DFT results

With DFT (r²SCAN+U), we obtain for In3VO6 (space group R-3) (start: r²SCAN+U) a band gap of the r2SCAN+U starting point for G0W0 of 0.29 eV.